First-principles data

With r2SCAN+rVV10//rev-vdW-DF2, we obtain for solid Zr(C13H14Si)(NMe2)2 (C13H14Si has SMILES c1c[cH-]c([Si]2(c3cc[cH-]c3)CCC2)c1) (molecular solid, space group: P-1, formula units per primitive cell: 2) (remark: the same calculation in rev-vdW-DF2 missed its lab check on differences between like compounds) a ΔE_sub (static, no vibrations) of 130.2 kJ mol⁻¹ and a heat of sublimation at 298 K (approximated as static energy − 2RT) of 125.3 kJ mol⁻¹. Calculations on an O atom (bonded to 2 Ga and 1 Zn; 3.26 Å from the defect) at an O vacancy (charge 0; the missing O was bonded to 3 Ga; nearest metals Ga at 1.5 Å, Ga at 1.7 Å, Ga at 2.7 Å, Zn at 3.1 Å and Zn at 3.2 Å) in amorphous Ga-Zn-O with Ga:Zn = 1:1 with DFT-r2SCAN (remark: not checked against measurements; a learned potential made the glass; with the core hole its sign may differ) yield an initial-state ΔBE(O 1s) vs. the O mean in the defect-free film of -0.14 eV and an O 1s BE shift (initial state only, same atom, defective minus pristine) of -0.46 eV.